Task: estimate the a switching path (energies and Berry phases in r²SCAN) result for barium nickel fluoride (BaNiF4) in #36.
Answer: theoretical polarization switching field 17.1 MV/cm